Calculations on a-InGaZnO$_4$ (cooling rate 3 K/ps) (defect-free, quenched sample 8) with LAK ΔSCF on r2SCAN geometries (remark: such values missed their lab check; a learned potential made the glass) yield a change in the mean O 1s − In 3d binding energy difference relative to crystalline In$_2$O$_3$ of -0.01 eV, an offset of the mean oxygen 1s minus gallium 2p binding-energy difference from the crystalline beta-Ga$_2$O$_3$ value of -0.29 eV and a change in the mean O 1s − Zn 2p binding energy difference relative to crystalline ZnO of -0.45 eV. Calculations on the reaction O-H* + Ru(EtCp)(dmpd) → O-Ru(EtCp)* + Hdmpd (Ru(EtCp)(dmpd) = (2,4-dimethylpentadienyl)(ethylcyclopentadienyl)ruthenium) on methylated a-SiO$_2$ (SiOCH model) with 2.8 Si-CH$_3$ and 1.4 OH per nm² (1.45 nm² cell, gas at 10 Pa) with transition-state theory on ωB97M-V//r2SCAN+rVV10 (remark: not checked against measurements; one patch of a glass that a learned potential made; the slab may have a lower form) yield an E$_a$,des of the gaseous product at 250 °C (Arrhenius) of 1.59 eV and a decadic logarithm of the rate constant for release of the gaseous product from the surface in s⁻¹ at 250 °C of 4.4. With PBEsol on r2SCAN geometries, we obtain for Sb solute atom at an Ru lattice site near the I1 SF on (0001) of Ru (P6$_3$/mmc) (remark: not checked against measurements; the reference site may not be converged) an E$_{seg}$ at the site nearest the fault plane, negative for binding of -0.517 eV.